{"compound": "CuAgSn8", "space_group": "C222", "method": "MACE-MPA-0 (machine-learned potential)", "heat of formation [eV/atom]": 0.03}
{"compound": "IrCuZnSn", "space_group": "I-4m2", "method": "PET-OMAD-S (machine-learned potential)", "heat of formation [eV/atom]": -0.11}
{"compound": "Sr2PtRh3", "space_group": "R-3m", "method": "OFR2", "heat of formation [eV/atom]": -0.42}
{"compound": "NbPt", "space_group": "Pmma", "method": "SevenNet-0 (machine-learned potential)", "heat of formation [eV/atom]": -0.63}
{"compound": "RbAsSe3", "space_group": "Immm", "method": "r²SCAN", "heat of formation [eV/atom]": -0.53}
{"compound": "NbTaRuC", "space_group": "P-6m2", "method": "r²SCAN", "heat of formation [eV/atom]": -0.46}
{"compound": "Cd3ZnSe4", "space_group": "Amm2", "method": "r2SCAN+SOC", "remark": "doubtful: it includes the strain energy of another functional's geometry", "heat of formation [eV/atom]": -0.77}
{"compound": "BaRhIrSi2", "space_group": "I-4m2", "method": "r2SCAN+rVV10+SOC", "heat of formation [eV/atom]": -0.90}